tetragonal rutile SnO2, F substitutional on O next to a Sn-site vacancy, charge -3, atom: Sn with 5 O at 1.93 to 2.11 Å and 1 F at 2.08 Å, 2.1 Å from the defect; HSE06 ΔSCF on r2SCAN geometries (remark: such values missed their lab check, which had only other elements); Sn 3d binding energy shift with respect to the pristine bulk: -0.99 eV
diamond cubic Si (Fd-3m), substitutional Sn dopant next to C in an interstitial position, charge 0, atom: Sn with 4 Si at 2.55 to 2.67 Å, part of the defect; HSE06 ΔSCF on r2SCAN geometries (remark: such values missed their lab check, which had only other elements; one k-point can split like atoms by about 0.3 eV); Sn 3d BE shift referenced to the tin-on-silicon defect with charge 0: 0.24 eV
monoclinic HfO2, F substitutional on O next to a Sn substitutional on Hf, charge +1, on the O site with 3 Hf at 2.04 to 2.14 Å, atom: Sn with 6 O at 2.03 to 2.26 Å and 1 F at 2.35 Å, part of the defect; PBEsol ΔSCF on r2SCAN geometries (remark: such values missed their lab check, which had only other elements); Sn 3d BE shift referenced to the tin-on-hafnium defect with charge 0: 0.47 eV
InGaZnO4 (P2/m), Sn substitutional on Ga next to a Zn-site vacancy, Ga and Zn ordered in rows, charge -1, atom: Sn with 5 O at 1.96 to 2.05 Å, part of the defect; PBEsol ΔSCF on r2SCAN geometries (remark: such values missed their lab check, which had only other elements); Sn 3d BE shift referenced to the tin-on-gallium defect with charge +1: -0.87 eV